Calculated properties

PBEsol predicts that Sn2CS2 (space group I4/mmm, No. 139) has an average DOS within approximately ±0.2 eV of the Fermi level of 0.281 states/eV per atom.